Task: estimate the rev-vdW-DF2 result for atomic N adsorbed on Ir(111) precovered with 5.8 NH per nm² (1.03 nm² cell) (remark: this method missed its lab check on clean surfaces).
Answer: formation energy (against NH3(g) and H2(g)) 1.17 eV and change in adsorption energy from the clean surface (positive if weaker) 0.68 eV